Relaxed structures from a DFT study of Be on Al's site next to Ge on Al's site in AlN (P63mc)

They can include metastable forms, forms that only their symmetry keeps from distorting, and reference structures, such as a clean host or a free molecule. Many lattices were held, and may come from another functional. Learned potentials proposed many of the starting structures, and made any amorphous part.

A supercell with the defect (78 Al, 1 Be, 1 Ge and 80 N atoms, charge -1, net moment 1 μB), relaxed in HSE06:
160
Lattice="-12.4285 0 0 6.2142 -5.3817 9.9579 -1.5536 13.4542 0" pbc="T T T"
Al -9.275 1.807 0.002
Al -6.214 1.798 0.007
Al -3.153 1.806 0.002
Al -7.771 4.489 0.007
Al -4.657 4.489 0.008
Al -12.43 7.159 0.011
Al -9.335 7.158 0.002
Al -3.094 7.159 0.001
Al -10.881 9.867 -0.001
Al -12.447 12.589 0.007
Al -3.089 12.588 0.006
Ge -12.428 1.645 0.121
Al -10.895 4.438 0.068
Al -1.534 4.438 0.069
N -10.874 -0.868 1.912
N -7.766 -0.894 1.897
N -4.664 -0.896 1.895
N -1.555 -0.869 1.911
N -9.318 1.793 1.901
N -6.214 1.794 1.908
N -3.112 1.793 1.902
N -10.92 4.458 1.94
N -7.776 4.477 1.907
N -4.652 4.479 1.908
N -1.51 4.459 1.943
N -9.333 7.166 1.9
N -6.213 7.171 1.897
N -3.096 7.169 1.9
N -0.002 7.18 1.904
N -10.879 9.873 1.9
N -7.77 9.862 1.895
N -4.656 9.869 1.897
N -1.553 9.883 1.894
N -0.002 1.913 2.056
Al -10.885 0.938 2.526
Al -7.77 0.9 2.495
Al -4.659 0.898 2.495
Al -1.546 0.937 2.526
Al -9.363 3.592 2.498
Al -6.214 3.59 2.494
Al -3.066 3.592 2.499
Al -10.896 6.241 2.488
Al -1.536 6.242 2.492
Al -7.774 6.273 2.482
Al -4.651 6.274 2.484
Al -9.329 8.962 2.479
Al -6.211 8.968 2.478
Al -3.098 8.966 2.478
Al -0.005 8.969 2.483
Al -10.878 11.674 2.483
Al -7.769 11.66 2.481
Al -4.657 11.672 2.481
Al -1.554 11.683 2.487
Be 0 3.623 2.571
N -9.321 -1.785 4.384
N -6.214 -1.796 4.382
N -3.108 -1.786 4.382
N -0.001 -1.787 4.391
N -7.766 0.894 4.398
N -4.663 0.893 4.398
N -1.563 0.9 4.418
N 1.562 0.9 4.417
N -9.318 3.585 4.402
N -6.213 3.586 4.397
N -3.112 3.584 4.404
N -0.001 3.607 4.384
N -7.767 6.277 4.381
N -4.657 6.278 4.385
N -1.556 6.286 4.398
N 1.552 6.285 4.391
N -9.325 8.97 4.38
N -6.21 8.969 4.378
N -3.103 8.971 4.378
N -0.005 8.972 4.382
Al -7.765 -0.902 4.983
Al -4.664 -0.902 4.982
Al -1.555 -0.892 4.984
Al 1.554 -0.892 4.984
Al -9.317 1.796 4.993
Al -6.214 1.792 4.986
Al -3.113 1.796 4.993
Al -0.001 1.833 4.95
Al -7.771 4.482 4.976
Al -4.657 4.484 4.981
Al -1.535 4.478 4.957
Al 1.533 4.479 4.956
Al -9.326 7.17 4.962
Al -6.213 7.17 4.962
Al -3.105 7.176 4.974
Al 0 7.174 4.975
Al -7.768 9.862 4.96
Al -4.652 9.873 4.955
Al -1.554 9.871 4.973
Al 1.545 9.873 4.957
N -3.09 -3.574 6.844
N 3.091 -3.575 6.847
N -6.214 -3.609 6.856
N 0 -3.585 6.874
N -7.757 -0.915 6.886
N -4.671 -0.915 6.886
N -1.555 -0.898 6.885
N 1.554 -0.898 6.885
N -6.214 1.784 6.888
N -3.118 1.785 6.895
N 0 1.795 6.876
N 3.117 1.785 6.894
N -7.764 4.481 6.878
N -4.664 4.485 6.884
N -1.56 4.484 6.88
N 1.559 4.486 6.88
N -9.321 7.17 6.859
N -6.212 7.169 6.857
N -3.111 7.178 6.879
N 0.001 7.177 6.881
Al -6.188 8.97 7.416
Al 3.083 8.969 7.418
Al -6.214 -1.835 7.48
Al -3.108 -1.795 7.474
Al 0 -1.793 7.472
Al 3.108 -1.795 7.475
Al -7.762 0.877 7.484
Al -4.667 0.877 7.484
Al -1.55 0.9 7.465
Al 1.55 0.9 7.465
Al -6.215 3.582 7.47
Al -3.109 3.586 7.468
Al 0.001 3.591 7.453
Al 3.108 3.587 7.466
Al -7.767 6.28 7.455
Al -4.666 6.282 7.473
Al -1.555 6.276 7.461
Al 1.559 6.279 7.468
Al -3.107 8.973 7.464
Al 0 8.972 7.464
N -4.533 -4.485 9.286
N 4.536 -4.484 9.289
N -1.53 -4.483 9.365
N 1.53 -4.484 9.365
N -6.214 -1.902 9.391
N -3.105 -1.788 9.376
N 0 -1.789 9.375
N 3.105 -1.789 9.376
N -4.675 0.858 9.383
N -1.554 0.899 9.37
N 1.555 0.899 9.37
N 4.673 0.857 9.382
N -6.215 3.577 9.371
N -3.115 3.578 9.372
N 0.002 3.59 9.365
N 3.114 3.578 9.37
N -7.767 6.281 9.352
N -4.67 6.281 9.376
N -1.556 6.274 9.366
N 1.564 6.282 9.374
Al -1.556 4.479 9.949
Al 0.001 1.796 9.953
Al 1.56 4.486 9.951
Al 4.663 4.49 9.95
Al -3.109 7.177 9.953
Al 0.001 7.175 9.95
